Computed values

Crystal; Symmetry; Method; Remark; B/G; Longitudinal wave speed cL [km s⁻¹]; Transverse acoustic velocity [km s⁻¹]; Average speed of sound [km s⁻¹]; Debye temperature [K]; κL,min [W m-1 K-1]
orthorhombic TaW6Mo5; #71; r2SCAN; metallic, and in good metals electrons carry most of the heat; 2.07; 5.59; 3.03; 3.38; 400; 1.0